DFT results

Formula, Symmetry, Method, Result
PdPt4, Immm, r2SCAN, density 19.35 g/cm³; energy above competing phases 6 meV/atom; cohesive energy 5.36 eV/atom; states at Fermi level 1.57 per eV per atom
RbTaI6, R-3, r²SCAN+rVV10, bulk modulus 13 GPa
triclinic Ti₇Ta₈VC₁₆, P-1, r2SCAN, volume 10.6 Å³/atom
orthorhombic FeRh₄Si₂, Pnma, r2SCAN, net moment 0.56 μB/atom